DFT results

r2SCAN+rVV10 run on Os2Si2Y(001) surface (I4/mmm, No. 139) finished: work function = 2.54 eV
HSE06+D3 run on Br2Cd (R-3m, No. 166) finished: computed band gap = 4.09 eV
r2SCAN+rVV10 run on KRbS (Pnma, No. 62) finished: magnetic moment = 0.00 μB/atom
Our DFT code (PBE) run on Au(111) at −2% strain finished: ε_d = -3.47 eV, minimum energy change for swapping with a second-layer atom = 0.00 eV, deviation of OH above the scaling line = 0.21 eV, ORR overpotential = 0.960 V
GGA-PBE run on CaGa2Y (Pmmn, No. 59) finished: magnetic moment = 0.00 μB/atom
r2SCAN+rVV10 run on BaF4Sn (P4/nmm, No. 129) finished: computed E_g (direct) = 3.93 eV
DFT-LDA run on Mg2RhAu (P4/mmm) finished: magnetic moment = 0.00 μB/atom
r2SCAN meta-GGA run on GaIn2Ni2 (P-3m1, No. 164) finished: B_0 = 119 GPa
GGA-PBE run on L12 TaIr3 (Pm-3m) finished: formation energy per atom = -0.69 eV/atom
VASP (LAK) run on CdS/InAs (cation first, ε = +0.8% in InAs) (remark: positive if it keeps its carrier in the second material) finished: VBO = 1.33 eV, CBO = -0.0475 eV
r2SCAN+U ΔSCF, scaled to measurement run on AlK2NaP2 (Ibam, No. 72) finished: predicted lowest 4f → 5d excitation energy of Eu²⁺ = 1.79 eV
GGA-PBEsol run on AlZn4 (P-3m1, No. 164) finished: magnetic moment = 0.00 μB/atom
HSE06 hybrid DFT run on BiF6Tl (R-3, No. 148) finished: computed band gap = 2.87 eV
Our DFT code (PBE-D3) run on Mg-ZIF (2-F, 4-F, 5-F) finished: real part of the refractive index = 1.257, static dielectric constant (k value) = 1.87, D_calc = 1.03 g/cm3
Our DFT code (r2SCAN) run on SnS doped to 10^19.7 cm⁻³ with sodium, grown at 500 °C in 10^−4 bar of hydrogen with the anion chemical potential a fraction 1 of the way from the anion-poor to the anion-rich limit, and subsequently annealed at 350 °C (remark: hydrogen from H2 or its compound with the anion, whichever gives it the lower chemical potential) finished: log10 p (cm^-3) = 20.10, log10 of the compensating charge density in cm⁻³ = 13.71, log10 of the solid solubility limit in atoms/cm³ = 20.48, supersaturation Δμ = -0.234 eV
HSE06 hybrid DFT run on TaO(AsO4) (P4/n) finished: computed band gap = 5.38 eV